Computed values

We ran DFT (PBE) on monoclinic AlGa4InN6 in Cm, monoclinic and found that its crystal density is 5.725 g/cm3, its average nearest-neighbor distance is 1.954 angstrom, its cell length a is 5.651 angstrom, its unit-cell parameter b is 9.783 angstrom, its lattice parameter c is 5.296 angstrom and its ∠(a, c) of the conventional cell is 90.06 deg.
When cubic Al3BN4 in P-43m, cubic is calculated with DFT (LDA), the crystal density is 3.420 g/cm3, the average nearest-neighbor distance is 1.721 angstrom, the cell length a is 4.155 angstrom and the B-site bond length averaged over the 4 nearest neighbours is 1.637 angstrom.
We ran DFT (LDA) on Hg3SeTe2 in P3m1 (remark: doubtful: the k-mesh, or the interpolation on it, may be too coarse) and found that its Hill-averaged shear modulus GH is 11.63 GPa, its polycrystalline Young's modulus (Hill) is 32.61 GPa, its elastic stiffness c11 is 75.23 GPa, its vt (polycrystal) is 1.196 km/s and its elastic Debye temperature θD is 127.2 K.
We ran DFT (PBEsol) on Fe2PtNi in Pmmm and found that its atomic volume is 12.2 Å³/atom.
When tetragonal Ba2O6TaTi in P4/mmm, tetragonal (uniaxial strain ∥ [001]: +1.6%) is calculated with DFT (PBE), the N(E) within ~0.2 eV of EF is 0.238 states/eV per atom.
We ran SevenNet-l3i5+D3(BJ) (machine-learned potential) on rhombohedral GaInO3 in R3, rhombohedral (R3 configuration, 88% heteroatomic pairs) and found that its formation enthalpy is -1.74 eV atom⁻¹.
We ran DFT (LDA) on a sheet of InGaSSe (-1.5% biaxial strain in its plane) and found that its strain energy per atom is 4.551 meV atom⁻¹ and its mean in-plane 2D stress (positive = tensile) is -1.472 N/m.
We ran DFT (PBEsol) on hexagonal NTa in P-62m, hexagonal and found that its cell length a is 5.184 angstrom, its lattice parameter c is 2.898 angstrom, its crystal density is 14.40 g/cm3, its average nearest-neighbor distance is 2.078 angstrom, its shortest bond length from N to its first coordination sphere is 2.039 angstrom and its longest N–X distance (X = first-shell neighbor) is 2.155 angstrom. Experimentally, it has a = 5.185, c = 2.908 Å (ε, hexagonal, powder, Debye-Scherrer X-ray diffraction) and a density of 14.36 g/cm³ (hexagonal, theoretical density).